rVV10 run on NbWMo2Se8 in P-6m2, hexagonal finished: E_f = -0.60 eV atom⁻¹
GGA-PBE run on KBiRu2O6 in P4/mmm, tetragonal finished: E_f = -1.06 eV atom⁻¹
SCAN run on HfZrCN in R3m (remark: doubtful: it includes the strain energy of another functional's geometry) finished: E_f = -1.59 eV atom⁻¹
GGA-PBE run on Lu2GaAlO6 in R3 finished: E_f = -2.89 eV atom⁻¹
GGA-PBE run on Pb3GeSn2 in Imm2, orthorhombic (remark: doubtful: it includes the strain energy of another functional's geometry) finished: E_f = 0.19 eV atom⁻¹
GGA-PBE run on MgTm4Ni in F-43m, cubic finished: E_f = -0.22 eV atom⁻¹
PET-OMAD-S (machine-learned potential) run on AlB12C2 in R-3m, rhombohedral finished: E_f = -0.05 eV atom⁻¹
GGA-PBE run on Ba2AlNbO6 (barium aluminum niobate) in P4/mmm, tetragonal finished: E_f = -2.88 eV atom⁻¹